Simulation summary

compound	space group	system	theory	remark	total magnetic moment per cell [μ_B]	maximum atom-resolved spin moment [μ_B]
SrTaNO2	No. 108	C at the N position (C_N), substituted fraction x = 1/8	r2SCAN-L	-	1	0.318
NbOBr3	P-421m	neutral Nb vacancy, 40-atom cell	r2SCAN+rVV10	-	1	0.415
wolframite-type ScTaO4	P2/c	Re substituting for Sc, 1 in 4	MS0	-	2.003	1.649
rutile SnO2	No. 136	Ag at the Sn position (Ag_Sn), substituted fraction x = 1/8	PBEsol+U	doubtful	0.500	0.162